Simulation summary

PBEsol ΔSCF on r²SCAN+rVV10 geometries run on α-cristobalite SiO2(101) with 4.9 single silanols per nm², C atom (in C7H13N2Zr; bonded to 3 H and N; one of 2 alike) of the adsorbed product of the step O-Zr(C5H5)(NMe2)2* + NH3 → O-Zr(C5H5)(NH2)(NMe2)* + HNMe2 (earlier: ZrCp(NMe2)3 binds at O-H and loses NMe2 as HNMe2), coverage 0.61 per nm² (remark: its lab check passed, but had no case like this; the product may have lower forms) finished: carbon 1s ionisation energy referred to the adsorbate-free surface's vacuum level after calibration against a single measured line = 291.25 eV